Calculated properties

[PW91] CuBaP (#194), (11-20) face, 8.5 Å film: ionization energy = 2.56 eV
[PBEsol] GaNi2Sb (#31), (1 0 0) face, 5.4 Å film: surface energy = 1.40 J/m2
[PBEsol+D3(BJ)] Bi2LaO4Cl (#123), neutral O self-interstitial, 32-atom cell (remark: doubtful: the moment doesn't fit the electron count, so bands are partly filled on this k-mesh): net spin moment of the cell = 1.731 μB, largest spin moment on one atom = 0.442 μB
[PBEsol] Mo2N (R-3m), (10-11) surface, 7.4 Å film: mean distance to the nearest neighbour = 2.075 Å, distance between the film's outermost nuclei = 5.621 Å, shortest distance between two atoms = 2.034 Å
[rSCAN] hcp Cu: density of states within about 0.4 eV of the Fermi level = 0.299 states/eV per atom
[r2SCAN] Mg6S2Se3Te (#156), Cl-for-S substitution (site 1 of 2), 1 in 6 (remark: doubtful: the moment doesn't fit the electron count, so bands are partly filled on this k-mesh): net spin moment of the cell = 0.778 μB, largest spin moment on one atom = 0.021 μB
[r2SCAN] ordered Sn0.5Si0.5 (#36): highest zone-centre vibration of the computed cell = 348.8 cm⁻¹
[MS2] Ga-I, neutral Ga vacancy, 32-atom cell: density of states within about 0.4 eV of the Fermi level = 0.315 states/eV per atom
[optB88-vdW] PbCl2-type BaI2, (0 1 0) face, 8.2 Å film (remark: doubtful: it includes the strain energy of another functional's geometry): surface energy = 0.30 J/m2
[r2SCAN+D3(BJ)] ordered MoS1.5Se0.5 (#6), 2D form, 1 layer (remark: doubtful): electron affinity = 4.03 eV
[PBEsol] FeCo (#11), (0 1 0) face, 7.9 Å film: mean distance to the nearest neighbour = 2.374 Å, distance between the film's outermost nuclei = 5.955 Å, shortest distance between two atoms = 2.350 Å
[PBEsol+D3] Bi2Sb2Se3Te3 (#12), 2D form, 2 layers: electron affinity = 4.68 eV
[PBE] Co2Rh (#164), (10-10) face, 11.3 Å film: net moment = 1.39 μB/atom
[HSE06@PBE] α-AlLiO2 (#166), (11-20) face, 7.0 Å film: electron affinity = 2.03 eV
[LAK] rock-salt TiN (Fm-3m), neutral Ti vacancy, 32-atom cell, N-rich (remark: doubtful: it includes the strain energy of another functional's geometry): defect formation energy = -1.07 eV
[PET-OMat-S (machine-learned potential)] ζ′-SnAu5, neutral Sn vacancy defect, 24-atom cell, Sn-rich: defect formation energy = 0.89 eV
[HSE06@PBE] ordered Ga0.5Al0.5N (#156), (11-20) face, 7.8 Å film: calculated band gap = 3.50 eV
[PBEsol] SnTiHf2Pb4O12 (#107): energy of formation = -2.26 eV/atom
[PBEsol] V2MgO6 (#12), neutral Mg-on-vanadium antisite defect, 27-atom cell: net spin moment of the cell = 0.999 μB, largest spin moment on one atom = 0.399 μB
[LDA] ordered Sc0.5Al0.5N (#59), (0 1 0) face, 8.7 Å film: calculated smallest direct gap = 1.019 eV
[PBE+D3(BJ)] AlGa2As3 (#44), Zn-for-Ga substitution, 1 in 10: calculated widest gap near the Fermi level = 0.909 eV, calculated gap between filled and empty levels = 0.000 eV
[PBEsol] rhombohedral FeBiO3 (#161), neutral Fe vacancy defect, 30-atom cell, from the pure elements (remark: doubtful): defect formation energy = 2.56 eV
[PBE] WTiCP (#187), neutral P vacancy defect (next to 6 Ti), 32-atom cell: density of states within about 0.4 eV of the Fermi level = 0.456 states/eV per atom
[revTPSS] MoWTe2Se2 (#6) (remark: doubtful): mean electron mass = 0.53 m_e
[PW91] SnS2 (I41/amd), Al substituting for Sn, 1 in 8 (remark: doubtful: it includes the strain energy of another functional's geometry): substitution energy = -0.66 eV
[SevenNet-l3i5 (machine-learned potential)] MoW2Si6 (#21), neutral W vacancy defect, 36-atom cell, from the pure elements: defect formation energy = 2.03 eV
[LDA] ordered Sn0.5Ge0.5O2 (#65), neutral Sn vacancy defect, 24-atom cell (remark: doubtful): net spin moment of the cell = 2.093 μB
[PBEsol] TiNbCN (P4/mmm), (110) surface, 4.3 Å film: work function = 3.11 eV
[r2SCAN] InScYN3 (#47) (remark: doubtful: it includes the strain energy of another functional's geometry): energy of formation = -1.34 eV/atom
[r2SCAN] PbSi4CGe4 (#44) (remark: doubtful): density of states within about 0.4 eV of the Fermi level = 0.133 states/eV per atom
[LDA] ordered W0.5Mo0.5N (#44), (1 0 0) face, 5.7 Å film (remark: doubtful: it includes the strain energy of another functional's geometry): surface energy = 2.52 J/m2
[PBEsol] TiHfSr2O6 (#87) (remark: doubtful): hole mass (harmonic mean over directions) = 2.015 m_e